First-principles data

[a collision-limit estimate on ωB97M(2)//PBE0-D3(BJ)] gas-phase reaction TeH(SMe) → TeH + SMe (remark: not checked against measurements; spin-orbit coupling is treated only roughly): log10 of an upper bound on the high-pressure rate constant in s⁻¹ (200 °C) = -5.8, log10 of an upper bound on the high-pressure rate constant in s⁻¹ (300 °C) = -1.9, log10 of an upper bound on the high-pressure rate constant in s⁻¹ (400 °C) = 0.9